DFT results

With DFT-r2SCAN, we obtain for triclinic Al18Zn7Mo9MgGe (space group P1) a ρ of 5.80 g/cm³, an atomisation energy per atom of 3.76 eV atom⁻¹ and an electronic density of states at the Fermi level N(E_F) of 0.351 per eV per atom.

With DFT-r2SCAN, we obtain for the H_{i} defect in tetragonal W9Tc11Zn3Si37 (tungsten technetium zinc silicide) (space group P4mm) a binding energy for single-H insertion of -1.58 eV, an effective volume of one added hydrogen atom of 3.8 Å³ and a M_tot(host cell + one H atom) − M_tot(host cell) of 0.00 Bohr magnetons.

With DFT-r2SCAN, we obtain for orthorhombic Sc4Te3Se (space group Cmmm) a ρ of 5.49 g/cm³, an energy above the lowest-energy combination of other phases of 73 meV atom⁻¹, an atomisation energy per atom of 4.58 eV atom⁻¹ and an electronic density of states at the Fermi level N(E_F) of 0.62 per eV per atom.

With DFT-r2SCAN, we obtain for BeAl2SnN4 (space group I-42m) a theoretical E_gap of 2.94 eV.